- CsUSeS (R3m): r2SCAN+rVV10 minimum U–S interatomic distance 2.85 Å, minimum U–Se interatomic distance 2.95 Å, minimum Cs–S interatomic distance 3.48 Å
- C3H9AlO9 (R-3): r2SCAN+rVV10 in-plane (ab) hole effective mass 8.1 m₀
- rhombohedral InSScSe (#160): r2SCAN valence-band separation Ev1 − Ev2 0.92 eV
- cubic GaMgNi2 (#225): r2SCAN perceptual lightness L* 75, CIELAB a* -1, b* 19, C* 19
- rhombohedral Se2Sn (#166): r2SCAN+rVV10 electron DOS effective mass 0.76 m₀, effective conduction band density of states (300 K) 1.7e+19 per cm³, CB1–CB2 separation 3.56 eV, hole effective mass 0.68 m₀, mdh* 4.0 m₀, NV (300 K) 2e+20 per cm³
- orthorhombic Cl6GeSc4 (#55): r2SCAN+rVV10 atomic volume 25.5 Å^3/atom
- trigonal MgO9Sr3V2 (#164): r2SCAN E_hull 92 meV/atom, cohesion energy 5.81 eV per atom, density ρ 5.09 g/cm³
- TiNbMn (Imma): r2SCAN ⟨V_Bader⟩(Ti) 12.4 Å^3, ⟨V_Bader⟩(Nb) 19.2 Å^3, ⟨V_Bader⟩(Mn) 17.2 Å^3
- triclinic Fe2NbO24P6V3 (#1): r2SCAN+U net magnetic moment μ 0.06 Bohr magnetons per atom
- triclinic C17H16Br2N2O2Zn (#2): r2SCAN+rVV10 atomic volume 10.1 Å^3/atom
- rhombohedral O8P2RaSr2 (#166): r2SCAN effective mass of electrons in the (001) plane 0.47 m₀, electron mass parallel to the c-axis 0.50 m₀
- tetragonal B8Rh18Zn11 (#127): r2SCAN electron occupation of the 4d subshell per rhodium atom 8.4, centre of gravity of the occupied Rh 4d states with respect to the Fermi energy -2.94 eV, electron occupation of the 3d subshell per zinc atom 10, centre of gravity of the occupied Zn 3d states with respect to the Fermi energy -7.25 eV, electron occupation of the 2p subshell per boron atom 2.4, centre of gravity of the occupied B 2p states with respect to the Fermi energy -4.84 eV
- cubic Pd12Y4Zn (#229): r2SCAN perceptual lightness L* 80, CIELAB a* -3, b* 2, C* 4
- monoclinic F3K2Tl (#12): r2SCAN atomic volume 19.7 Å^3/atom
- monoclinic F9K3Na2Rh (#12): r2SCAN a-axis hole mass mh,a 2.7 m₀, hole effective mass along b 6.8 m₀
- monoclinic CoLa8Ru2 (#12), 99Ru Mössbauer spectrum: r2SCAN Ru Mössbauer isomer shift with respect to ruthenium metal 0.18 mm/s, Ru quadrupole coupling constant -1.01 mm/s, electric field gradient Vzz at Ru -13.0 ×10²¹ V/m², EFG asymmetry (Ru) 0.08
- orthorhombic BaS4Sm2 (#62): r2SCAN+rVV10 shifted to the HSE06 gap (remark: 4f levels left out) calculated absorption edge offset above Eg 0.68 eV, direct absorption edge (α = 10 μm⁻¹) 3.85 eV, direct optical absorption coefficient α at λ = 589 nm 0.00 per μm, photovoltaic efficiency limit of a 0.5 μm film from direct optical transitions 3.1 %
- cubic BaBiHfNaO6 (#216): r2SCAN shifted to the HSE06 gap direct absorption edge (α = 10 μm⁻¹) 4.14 eV, direct optical absorption coefficient α at λ = 589 nm 0.00 per μm, photovoltaic efficiency limit of a 0.5 μm film from direct optical transitions 0.1 %
- trigonal Cl6MgNaNp (#163): r2SCAN+U ⟨V_Bader⟩(Na) 10.0 Å^3, ⟨V_Bader⟩(Mg) 5.5 Å^3, ⟨V_Bader⟩(Np) 21.5 Å^3, ⟨V_Bader⟩(Cl) 33.9 Å^3
- hexagonal Ca3Si4 (#176): HSE06 calculated direct gap Eg^dir 0.80 eV, calculated energy gap including spin-orbit interaction 0.72 eV; vs observed: Ca3Si4 (P63/m): band gap 0.63 eV (indirect; film composition close to Ca3Si4)
- tetragonal GeTi2 (#139): r2SCAN density of states at the Fermi level 0.68 per eV per atom
- monoclinic Fe2Ir5Ru2 (#12): r2SCAN maximum ρλ over the transport axes 16.1 ×10⁻¹⁶ Ω m²
- monoclinic Ga2Te5 (#12): r2SCAN+rVV10 hole effective mass along b 0.18 m₀, mh at 21° to [001] 0.48 m₀, hole effective mass at 21 degrees from the direction perpendicular to the bc plane 2.4 m₀
- rhombohedral Ag2Au9Ca (#166): r2SCAN ⟨V_Bader⟩(Ca) 14.6 Å^3, ⟨V_Bader⟩(Ag) 19.4 Å^3, ⟨V_Bader⟩(Au) 20.5 Å^3